{"formula": "fourth transition state in the aqueous cleavage of the Si-N bond of Si(NH2)2(OH)-N(SiH3)2 (a cluster model of silicon nitride) by HF2⁻ with NH4⁺", "case": "3 further explicit waters, etchant at 1 mol/L, its parts already together, associative path; at this point: H transfer", "xc": "B3LYP-D4/C-PCM", "distance between the central Si and the leaving N [Å]": 1.843, "magnitude of the imaginary vibrational frequency [cm-1]": 406}
{"formula": "aqueous oxidation of the Ge-Ge bond of GeH3-GeH3 (a cluster model of germanium) by peracetic acid with HF", "case": "3 additional explicit water molecules, 1 M preassociated etchant, single-step oxidation", "xc": "LC-ωPBE-D3(BJ)/SMD//B3LYP-D4", "remark": "this method missed its lab check", "ΔG_RC relative to isolated reactants (T = 25 °C) [kJ mol⁻¹]": 24.6, "ΔG‡ (separated-reactant reference), 2 Ge-O bonds form while Ge-Ge and O-O break and H transfers, 25 °C [kJ mol⁻¹]": 183.1, "G(product complex) − G(separated reactants) at 25 °C [kJ mol⁻¹]": -345.2}
{"formula": "amorphous In-Ga-Zn-O (In:Ga:Zn = 2:3:1)", "case": "Zn atom (bonded to 4 O; 3.38 Å from the defect) at an O vacancy holding one H (charge -1; as H on metal; the missing O was bonded to 2 In and 2 Ga; nearest metals In at 1.6 Å, In at 2.1 Å, Ga at 2.2 Å, Ga at 2.3 Å and Zn at 3.4 Å)", "xc": "r2SCAN meta-GGA", "remark": "not checked against measurements; a learned potential made the glass; metals trap two of the electrons, and in HSE06 such forms are almost never as stable as charge +1; without the cell's charged background, about 0.2 eV higher per unit of positive charge; with the core hole its sign may differ", "Zn 1s binding energy shift without final-state effects, relative to the Zn average in the defect-free film [eV]": 0.03, "ΔE_B(Zn 1s, initial state) with respect to the same site in the defect-free cell [eV]": 0.16}
{"formula": "gaseous Ir(SiH3)(CO)4", "case": "name: tetracarbonyl(silyl)iridium", "xc": "binary-encounter-Bethe (BEB) theory on G0W0 levels//ωB97X-D3(BJ)", "remark": "not checked against measurements", "total electron-impact ionization cross section Q_ion(10 eV) [Å²]": 0.221, "total electron-impact ionization cross section Q_ion(12 eV) [Å²]": 1.10, "total electron-impact ionization cross section Q_ion(15 eV) [Å²]": 3.08, "total electron-impact ionization cross section Q_ion(20 eV) [Å²]": 7.21, "total electron-impact ionization cross section Q_ion(30 eV) [Å²]": 14.2, "total electron-impact ionization cross section Q_ion(50 eV) [Å²]": 20.2}
{"formula": "a single Pd adatom on TiN(111), with a full layer of O in the places of the next N", "xc": "r2SCAN+rVV10", "remark": "an idealized termination", "nearest-neighbor O distance at the saddle point of the minimum-barrier hop [Å]": 2.21, "saddle-point height over the outermost atom of the clean surface, lowest-energy hopping path [Å]": 1.30, "q_Bader at the saddle point of the easiest hop [e]": 0.34, "absolute Hirshfeld spin moment of the adatom at the saddle point of the easiest hop [μ_B]": 0.00}
{"formula": "H_i near the o-HfO₂(100)/a-SiO₂ interface", "case": "4.0 Å into orthorhombic HfO₂ from interface 2, bonded to 1 O in charge state +1 and to 3 Hf in charge state -2", "xc": "HISS", "remark": "one site in one model; one charge is only metastable; its depth differs with its charge; the same calculation in HSE06 missed its lab check", "(-1/-2) charge transition level above the VBM of orthorhombic HfO₂ [eV]": 7.00}
{"formula": "Rh(100) slab with a HCOO adsorbate layer", "case": "slab area 1.16 × 10⁻¹⁴ cm² per cell", "xc": "RPBE//rev-vdW-DF2", "adsorbate formation energy, averaged over all adsorbates at 8.6/nm², with respect to H₂O(g), CH₄(g) and H₂(g) [eV]": 2.62, "adsorbate formation energy, averaged over all adsorbates at 10.3/nm², with respect to H₂O(g), CH₄(g) and H₂(g) [eV]": 3.08}
{"formula": "gaseous AlCl2(dmp)", "case": "name: dichloro(3-dimethylaminopropyl)aluminium", "xc": "G0W0@ωB97X-D3(BJ)//ωB97X-D3(BJ)", "remark": "not checked against measurements", "E_B of occupied level 20 (numbered from the HOMO, degenerate levels grouped) [eV]": 22.7, "E_B of occupied level 21 (numbered from the HOMO, degenerate levels grouped) [eV]": 23.9, "E_B of occupied level 22 (numbered from the HOMO, degenerate levels grouped) [eV]": 24.0, "E_B of occupied level 23 (numbered from the HOMO, degenerate levels grouped) [eV]": 24.1, "E_B of occupied level 24 (numbered from the HOMO, degenerate levels grouped) [eV]": 25.2, "E_B of occupied level 25 (numbered from the HOMO, degenerate levels grouped) [eV]": 30.1}
{"formula": "amorphous InGaZnO4 (cooled at 3 K/ps)", "case": "Ga atom (bonded to 4 O; 3.36 Å from the defect) at an O vacancy holding one H (charge -1; as H on metal; the missing O was bonded to 1 In, 1 Ga and 1 Zn; nearest metals Zn at 1.7 Å, In at 2.0 Å, Ga at 2.6 Å, Ga at 3.4 Å and Ga at 3.6 Å)", "xc": "r2SCAN meta-GGA", "remark": "not checked against measurements; a learned potential made the glass; metals trap two of the electrons, and in HSE06 such forms are almost never as stable as charge +1; without the cell's charged background, about 0.2 eV higher per unit of positive charge; with the core hole its sign may differ", "Ga 1s binding energy shift without final-state effects, relative to the Ga average in the defect-free film [eV]": 0.02, "ΔE_B(Ga 1s, initial state) with respect to the same site in the defect-free cell [eV]": 0.06}
{"formula": "(202̄1)/[12̄10] STGB of close-packed hexagonal Ru", "case": "uniaxial strain along the GB normal at 0 K with no lateral strain, 44-site bicrystal supercell, shortest dimension 2.7 Å, 13 Å between GBs, E_cut = 450 eV, zero strain at the clean bicrystal length, positive in tension", "xc": "RPBE", "normal stress at 0% strain [GPa]": -0.1, "normal stress at 3% strain [GPa]": 13.4, "normal stress at 6% strain [GPa]": 23.4, "normal stress at 9% strain [GPa]": 30.3, "normal stress at 12% strain [GPa]": 33.4, "normal stress at 12.75% strain [GPa]": 32.1}
{"formula": "LaCu2Si2", "sg": "I4/mmm", "xc": "r2SCAN + spin-orbit coupling", "remark": "not checked against measurements", "Fermi surface area (both spin channels included) [Å⁻²]": 20.1, "Fermi velocity averaged over the Fermi surface [×10⁵ m/s]": 7.83, "density of states at the Fermi level [states/(eV atom)]": 0.285}
{"formula": "GaN(101̄0) passivated with a single NH₂ on every outermost Ga and a single H on every outermost N", "case": "etch step *Ga + *NH2 + HF(g) + NH3(g) → *Ga-F + NH3(g) + NH3(g) (HF turning NH2 into NH3, with NH3 as the proton's relay), simulation box with 0.99 nm² in-plane area", "xc": "RPBE//r2SCAN+rVV10", "remark": "not checked against measurements", "coadsorption energy E_coads of both reactant molecules (negative = bound) [eV]": -0.39, "relative energy of the separated products (separated reactants = 0) [eV]": -1.09, "energy change on forming the adsorbed products from the separated reactants [eV]": -0.10, "product desorption energy (total for both gas molecules) [eV]": -0.98}